Calculated properties

Compound, Symmetry, Functional, Result
LaMg2Zn2In2, No. 166, r2SCAN meta-GGA, In 5s orbital occupancy per atom 1.4; mean energy of the filled indium 5s states measured from the Fermi level -6.07 eV; In 5p orbital occupancy per atom 3.4; mean energy of the filled indium 5p states measured from the Fermi level -2.23 eV
C32H26O8, No. 2, r2SCAN+rVV10, C 2p orbital occupancy per atom 2.7; occupied C 2p band centre relative to the VBM -5.27 eV; H 1s orbital occupancy per atom 0.7; occupied H 1s band centre relative to the VBM -6.02 eV; O 2p orbital occupancy per atom 4.4; occupied O 2p band centre relative to the VBM -5.18 eV
RaPb2Se3, No. 71, r2SCAN+rVV10, Pb 6s orbital occupancy per atom 2.0; occupied Pb 6s band centre relative to the VBM -7.12 eV; Pb 6p orbital occupancy per atom 1.6; Se 4p orbital occupancy per atom 4.9; occupied Se 4p band centre relative to the VBM -1.61 eV
K2CrNpTe4, P2/m, r2SCAN+rVV10, K 3p orbital occupancy per atom 6.0; mean energy of the filled potassium 3p states measured from the Fermi level -14.76 eV; Cr 3d orbital occupancy per atom 4.7; mean energy of the filled chromium 3d states measured from the Fermi level -2.50 eV; Np 6d orbital occupancy per atom 2.1; Np 5f orbital occupancy per atom 4.2
Zn2FeV3O11, No. 2, r2SCAN+U, Zn 3d orbital occupancy per atom 9.9; occupied Zn 3d band centre relative to the VBM -4.12 eV; Fe 3d orbital occupancy per atom 5.6; occupied Fe 3d band centre relative to the VBM -5.76 eV; V 3d orbital occupancy per atom 2.9; occupied V 3d band centre relative to the VBM -3.34 eV
SrHfGe2O7, No. 5, r2SCAN meta-GGA, O 2p orbital occupancy per atom 5.1; occupied O 2p band centre relative to the VBM -1.99 eV
C7H3BaNO4, No. 15, r2SCAN+rVV10, Ba 5p orbital occupancy per atom 6.0; occupied Ba 5p band centre relative to the VBM -10.05 eV; C 2p orbital occupancy per atom 2.5; occupied C 2p band centre relative to the VBM -4.86 eV; O 2p orbital occupancy per atom 4.8; occupied O 2p band centre relative to the VBM -2.46 eV
Ba4MnSb4, P42/nmc, r2SCAN+rVV10, Ba 5p orbital occupancy per atom 6.0; mean energy of the filled barium 5p states measured from the Fermi level -13.27 eV; Mn 3d orbital occupancy per atom 5.5; mean energy of the filled manganese 3d states measured from the Fermi level -2.93 eV; Sb 5s orbital occupancy per atom 1.8; mean energy of the filled antimony 5s states measured from the Fermi level -8.14 eV
C14H7N3O6, No. 13, r2SCAN+rVV10, C 2p orbital occupancy per atom 2.6; occupied C 2p band centre relative to the VBM -4.50 eV; H 1s orbital occupancy per atom 0.7; occupied H 1s band centre relative to the VBM -5.29 eV; O 2p orbital occupancy per atom 4.4; occupied O 2p band centre relative to the VBM -3.03 eV
Ce8CoGa3, No. 186, r2SCAN meta-GGA, Ce 5d orbital occupancy per atom 2.4; mean energy of the filled cerium 5d states measured from the Fermi level -1.63 eV; Ce 4f orbital occupancy per atom 1.1; mean energy of the filled cerium 4f states measured from the Fermi level -0.52 eV; Co 3d orbital occupancy per atom 7.8; mean energy of the filled cobalt 3d states measured from the Fermi level -2.42 eV
MoNi2Pt2, C2/m, r2SCAN meta-GGA, Mo 4d orbital occupancy per atom 5.2; mean energy of the filled molybdenum 4d states measured from the Fermi level -3.27 eV; Ni 3d orbital occupancy per atom 8.8; mean energy of the filled nickel 3d states measured from the Fermi level -1.72 eV; Pt 5d orbital occupancy per atom 8.9; mean energy of the filled platinum 5d states measured from the Fermi level -4.07 eV
Ba3La3Ti4NbO18, No. 160, r2SCAN meta-GGA, Ba 5p orbital occupancy per atom 5.9; occupied Ba 5p band centre relative to the VBM -9.98 eV; La 5d orbital occupancy per atom 1.1; occupied La 5d band centre relative to the VBM -2.58 eV; La 4f orbital occupancy per atom 0.2; occupied La 4f band centre relative to the VBM -1.60 eV
Y2ScRhAl3Si2, No. 38, r2SCAN meta-GGA, Al 3p orbital occupancy per atom 2.2; mean energy of the filled aluminum 3p states measured from the Fermi level -3.60 eV; Si 3p orbital occupancy per atom 3.1; mean energy of the filled silicon 3p states measured from the Fermi level -3.12 eV
BaAuGa, P213, r2SCAN meta-GGA, Ba 5p orbital occupancy per atom 6.0; mean energy of the filled barium 5p states measured from the Fermi level -14.06 eV; Au 5d orbital occupancy per atom 9.6; mean energy of the filled gold 5d states measured from the Fermi level -4.92 eV; Ga 4s orbital occupancy per atom 1.6; mean energy of the filled gallium 4s states measured from the Fermi level -6.09 eV
InSn2Bi, No. 160, r2SCAN+rVV10, Sn 5p orbital occupancy per atom 2.4; mean energy of the filled tin 5p states measured from the Fermi level -2.90 eV; Bi 6s orbital occupancy per atom 1.8; mean energy of the filled bismuth 6s states measured from the Fermi level -10.88 eV; Bi 6p orbital occupancy per atom 3.0; mean energy of the filled bismuth 6p states measured from the Fermi level -2.95 eV
C15H13NO4, P-1, r2SCAN+rVV10, N 2p orbital occupancy per atom 3.5; occupied N 2p band centre relative to the VBM -6.52 eV
Ba2SnSbO6, No. 225, r2SCAN meta-GGA, Ba 5p orbital occupancy per atom 5.9; mean energy of the filled barium 5p states measured from the Fermi level -13.75 eV; Sn 5s orbital occupancy per atom 0.8; mean energy of the filled tin 5s states measured from the Fermi level -7.97 eV; Sn 5p orbital occupancy per atom 0.9; mean energy of the filled tin 5p states measured from the Fermi level -6.88 eV
Zr5ZnSn3, No. 193, r2SCAN meta-GGA, Zr 4d orbital occupancy per atom 3.2; mean energy of the filled zirconium 4d states measured from the Fermi level -1.59 eV; Zn 3d orbital occupancy per atom 9.9; mean energy of the filled zinc 3d states measured from the Fermi level -7.26 eV; Sn 5s orbital occupancy per atom 1.3; mean energy of the filled tin 5s states measured from the Fermi level -7.73 eV
C12H12CoN10O2S2, No. 14, r2SCAN+rVV10, N 2p orbital occupancy per atom 3.1; occupied N 2p band centre relative to the VBM -5.27 eV; H 1s orbital occupancy per atom 0.5; occupied H 1s band centre relative to the VBM -7.68 eV; S 3p orbital occupancy per atom 4.4; occupied S 3p band centre relative to the VBM -2.45 eV
La4RuAu3, No. 6, r2SCAN meta-GGA, Au 5d orbital occupancy per atom 9.5; mean energy of the filled gold 5d states measured from the Fermi level -5.02 eV
Zr3Co2Pd, No. 123, r2SCAN meta-GGA, Zr 4d orbital occupancy per atom 3.1; mean energy of the filled zirconium 4d states measured from the Fermi level -2.34 eV; Co 3d orbital occupancy per atom 7.7; mean energy of the filled cobalt 3d states measured from the Fermi level -2.46 eV; Pd 4d orbital occupancy per atom 9.2; mean energy of the filled palladium 4d states measured from the Fermi level -3.85 eV
HfTi2Si2, No. 127, r2SCAN meta-GGA, Hf 5d orbital occupancy per atom 3.2; mean energy of the filled hafnium 5d states measured from the Fermi level -1.77 eV; Ti 3d orbital occupancy per atom 3.0; mean energy of the filled titanium 3d states measured from the Fermi level -1.60 eV; Si 3p orbital occupancy per atom 3.0; mean energy of the filled silicon 3p states measured from the Fermi level -3.30 eV
Tutton salt Cs2Ni(SO4)2·6H2O, -, r2SCAN+U, S 3p orbital occupancy per atom 1.2; occupied S 3p band centre relative to the VBM -5.69 eV; O 2p orbital occupancy per atom 5.0; occupied O 2p band centre relative to the VBM -3.15 eV
Pd3Pt12Ga, No. 123, r2SCAN meta-GGA, Pd 4d orbital occupancy per atom 9.2; mean energy of the filled palladium 4d states measured from the Fermi level -2.83 eV; Pt 5d orbital occupancy per atom 8.9; mean energy of the filled platinum 5d states measured from the Fermi level -3.36 eV; Ga 4s orbital occupancy per atom 1.2; mean energy of the filled gallium 4s states measured from the Fermi level -7.73 eV
Ce2Ir3Ge5, No. 72, r2SCAN meta-GGA, Ge 4s orbital occupancy per atom 1.3; mean energy of the filled germanium 4s states measured from the Fermi level -9.18 eV; Ge 4p orbital occupancy per atom 2.7; mean energy of the filled germanium 4p states measured from the Fermi level -3.78 eV
Cd2(AsO4)F, No. 15, r2SCAN meta-GGA, Cd 4d orbital occupancy per atom 9.9; occupied Cd 4d band centre relative to the VBM -5.89 eV; As 4s orbital occupancy per atom 0.5; occupied As 4s band centre relative to the VBM -8.35 eV; As 4p orbital occupancy per atom 1.2; occupied As 4p band centre relative to the VBM -4.42 eV
ZnPdF6, No. 148, r2SCAN meta-GGA, Zn 3d orbital occupancy per atom 9.9; occupied Zn 3d band centre relative to the VBM -3.31 eV; Pd 4d orbital occupancy per atom 7.5; occupied Pd 4d band centre relative to the VBM -3.31 eV; F 2p orbital occupancy per atom 5.6; occupied F 2p band centre relative to the VBM -2.86 eV
NpH2Br8, No. 12, r2SCAN+rVV10, Np 6d orbital occupancy per atom 2.6; Np 5f orbital occupancy per atom 3.9; occupied Np 5f band centre relative to the VBM -1.16 eV; H 1s orbital occupancy per atom 0.5; occupied H 1s band centre relative to the VBM -4.51 eV; Br 4p orbital occupancy per atom 5.1
Ni5Sb, No. 67, r2SCAN meta-GGA, Ni 3d orbital occupancy per atom 8.9; mean energy of the filled nickel 3d states measured from the Fermi level -2.02 eV; Sb 5s orbital occupancy per atom 1.6; mean energy of the filled antimony 5s states measured from the Fermi level -11.23 eV; Sb 5p orbital occupancy per atom 3.6; mean energy of the filled antimony 5p states measured from the Fermi level -5.45 eV
Cs3GdF6, I4/m, r2SCAN meta-GGA, F 2p orbital occupancy per atom 5.7; occupied F 2p band centre relative to the VBM -1.43 eV
AgNiTe, No. 129, r2SCAN meta-GGA, Te 5p orbital occupancy per atom 4.5; mean energy of the filled tellurium 5p states measured from the Fermi level -4.40 eV
AgAu4Ge, No. 38, r2SCAN meta-GGA, Ge 4p orbital occupancy per atom 2.7; mean energy of the filled germanium 4p states measured from the Fermi level -4.24 eV